First-principles data

| crystal | symmetry | case | theory | result |
|---|---|---|---|---|
| CsRbAsBr5 | Imm2 | - | r2SCAN+D3(BJ) | hole effective mass mh* harmonically averaged over directions 1.842 m_0; max. Γ phonon freq. (computed cell) 276.7 1/cm |
| monoclinic Cs4GeS6Si | Cm, No. 8 | - | r2SCAN | ρ_calc 3.331 g/cm^3; nearest-neighbor distance averaged over all atoms 2.598 Å; lattice parameter a 13.87 Å; lattice parameter b 7.231 Å; cell length c 10.05 Å; lattice parameter β (conventional cell) 125.3 ° |
| tetragonal AuF4Sc | P4/mmm, No. 123 | - | rev-vdW-DF2 | CBM effective mass 0.61 m_0 |
| Cd3ZnS3Te | P3m1 | +3% biaxial strain in the (0001) plane | PBEsol | minimum optical phonon frequency ω_min at the Γ point (imaginary modes negative) 25.12 1/cm |